Simulation summary

At the r²SCAN+rVV10 level, YCu2Sb2O4S2 (space group No. 139) shows a net magnetic moment μ of 0.00 μ_B/atom.

According to r²SCAN+rVV10, Li2Pb3CeSe6 (space group C2/m) has an energy above hull (E_hull) of 33 meV/atom, a cohesive energy per atom of 3.89 eV/atom, a crystal density of 6.65 g/cm³ and a formation energy with SOC of -1.081 eV/atom.

At the r2SCAN level, Sc3MgIr8 (space group No. 156) shows a number of 3d electrons per scandium atom in filled states of 1.8, a centroid of the occupied Sc 3d PDOS (EF = 0) of -2.63 eV, a number of 5d electrons per iridium atom in filled states of 8.0 and a centroid of the occupied Ir 5d PDOS (EF = 0) of -3.48 eV.

At the r2SCAN level, YSc6S8 (space group Fm-3m) shows a colour parameter L* of 51, an a* of 50, a b* of 22 and a C* (CIELAB color) of 55.

At the r2SCAN level, Ag5SnSe6 (space group C2/m) shows a volume-normalized absorption cross section of a small nanosphere in water (400–700 nm) of 22 μm²/μm³ and a volume-normalized absorption cross section of a small nanosphere in water (700–1350 nm) of 9.4 μm²/μm³.

According to r²SCAN+U, Tl2FeTiO6 (space group No. 146) has a N(EF) of 0.14 per eV per atom.

At the r2SCAN level, BaMg2Si2O7 (space group C2/c) shows an elastic tensor component C46 of -1.5 GPa.

According to r2SCAN, Ni2InSi (space group No. 194) has a reflectance (λ = 450 nm) of 38 %, a reflectance (λ = 550 nm) of 53 %, a reflectance (λ = 633 nm) of 58 % and a reflectance (λ = 650 nm) of 56 %.

According to r²SCAN+rVV10, C7H3BaNO4 (space group No. 15) has a formation energy from the elements of -0.84 eV/atom.

At the r2SCAN level, HfZrMoRh (space group No. 99) shows a number of 5d electrons per hafnium atom in filled states of 2.9, a centroid of the occupied Hf 5d PDOS (EF = 0) of -2.20 eV, a number of 4d electrons per zirconium atom in filled states of 3.0, a centroid of the occupied Zr 4d PDOS (EF = 0) of -2.09 eV, a number of 4d electrons per molybdenum atom in filled states of 5.4 and a centroid of the occupied Mo 4d PDOS (EF = 0) of -1.55 eV.

According to r2SCAN, potassium dimolybdate (space group No. 2) has an average K Bader charge of 0.89 e, an average Mo Bader charge of 2.75 e and an average O Bader charge of -1.04 e.

According to r2SCAN, Ni5Pd (space group No. 65) has an elastic tensor component C44 of 122 GPa, an elastic tensor component C55 of 121 GPa and an elastic tensor component C66 of 124 GPa.

At the r²SCAN+U level, Mg2CoNb2O8 (space group C2/c) shows a K/G of 2.27, a longitudinal sound velocity vL of 7.08 km/s, a transverse acoustic velocity of 3.73 km/s, an average elastic wave velocity vm of 4.17 km/s, a Debye temperature (ΘD) of 557 K and a minimum lattice thermal conductivity of 1.6 W/(m K).

According to r²SCAN+rVV10, ordered CsYSe0.5S1.5 (space group No. 156) has a ΔE(VB1–VB2) of 0.00 eV.

At the r2SCAN level, V11Ga (space group No. 71) shows a minimum V–V interatomic distance of 2.54 angstrom and a minimum V–Ga interatomic distance of 2.66 angstrom.

At the r2SCAN level, Sn-119 Moessbauer spectrometry of Pt7Al2Sn (space group No. 139) shows an isomeric shift of Sn referred to CaSnO3 or SnO2 of 1.29 mm/s, an electric quadrupole splitting at the tin nucleus of 0.06 mm/s, a principal EFG component Vzz at the Sn site of -0.67 ×10²¹ V/m² and an electric field gradient asymmetry η at the tin nucleus of 0.00.

According to r²SCAN+rVV10, ordered K0.5Li0.5HgCl3 (space group No. 148) has a minimum Li–Cl interatomic distance of 2.58 angstrom, a minimum Hg–Cl interatomic distance of 2.62 angstrom and a minimum K–Cl interatomic distance of 3.12 angstrom.

At the r²SCAN+rVV10 level, Cd2PCl (space group No. 122) shows an electron effective mass mn* (density of states) of 0.17 m0, a Nc at 300 K of 1.8e+18 cm⁻³, an energy separation to the next conduction band of 1.82 eV, a hole mass of 1.8 m0, a hole DOS mass mdh of 4.9 m0 and an effective density of states at the valence band edge at 300 K of 2.8e+20 cm⁻³.

According to r2SCAN, WC-type molybdenum monocarbide has a colour parameter L* of 76, an a* of 1, a b* of -5 and a C* (CIELAB color) of 5.

At the r2SCAN level, TiRhIrIn (space group No. 216) shows a μ_Ti of 0.14 μ_B, a μ_Rh of 0.46 μ_B and a μ_Ir of 0.23 μ_B.

At the r²SCAN+rVV10 level, CsYPtTe3 (space group No. 11) shows a minimum Pt–Te interatomic distance of 2.64 angstrom, a minimum Y–Te interatomic distance of 3.03 angstrom and a minimum Cs–Te interatomic distance of 3.82 angstrom.

According to r²SCAN+rVV10, C4H6FO6Tb (space group C2/m) has an average Tb Bader charge of 2.35 e, an average H Bader charge of 0.28 e, an average C Bader charge of 1.10 e, an average O Bader charge of -1.26 e and an average F Bader charge of -0.80 e.

At the r2SCAN level, Mg3Cu8Ga (space group No. 160) shows a ρλ product along the least favorable axis of 11.6 ×10⁻¹⁶ Ω m².

At the HSE06 level, ScTiCo2Sb2 (space group No. 31) shows a calculated bandgap of 0.00 eV.

According to r2SCAN, Ag2ScZr2S6 (space group No. 162) has an ε′(633 nm) of 11 and an ε2 at 633 nm of 2.5.

At the r²SCAN+rVV10 level, NaAgMnTe2 (space group No. 156) shows an electron effective mass mn* (density of states) of 2.8 m0, a Nc at 300 K of 1.2e+20 cm⁻³, a CB1–CB2 separation within the CBM spin channel of 0.02 eV, a hole mass of 0.62 m0, a hole DOS mass mdh of 0.98 m0 and an effective density of states at the valence band edge at 300 K of 2.4e+19 cm⁻³.

At the r²SCAN+rVV10 level, C5H16Cl2O9P2Zn (space group No. 2) shows a number of 3d electrons per zinc atom in filled states of 10, an occupied Zn 3d band centre relative to the VBM of -3.25 eV, a number of 1s electrons per hydrogen atom in filled states of 0.6, an occupied H 1s band centre relative to the VBM of -4.67 eV, a number of 2p electrons per carbon atom in filled states of 3.0 and an occupied C 2p band centre relative to the VBM of -4.02 eV.

At the r²SCAN+rVV10 level, BaMg2As2 (space group No. 62) shows a ΔE(VB1–VB2) of 0.01 eV.

At the r2SCAN level, Ba8PdAg2 (space group No. 12) (remark: metallic, and in good metals electrons carry most of the heat) shows a K/G of 2.38, a longitudinal sound velocity vL of 2.21 km/s, a transverse acoustic velocity of 1.15 km/s, an average elastic wave velocity vm of 1.28 km/s, a Debye temperature (ΘD) of 103 K and a minimum lattice thermal conductivity of 0.18 W/(m K).

According to r2SCAN, LuCuSeS (space group No. 156) has a S quadrupolar coupling constant CQ (absolute value) of 5.06 MHz and a highest pure quadrupole resonance frequency of sulfur of 2.53 MHz.

According to r2SCAN, La2Au4GaSi3 (space group No. 115) has an incompressibility of 112 GPa.

At the r2SCAN level, Gd-155 Moessbauer spectrometry of GdHPo (space group No. 187) shows a Gd isomer shift relative to the SmPd3 source of 0.65 mm/s, a Gd quadrupole interaction eQV_zz of 2.12 mm/s, a principal EFG component Vzz at the Gd site of 4.81 ×10²¹ V/m² and an electric field gradient asymmetry η at the gadolinium nucleus of 0.00.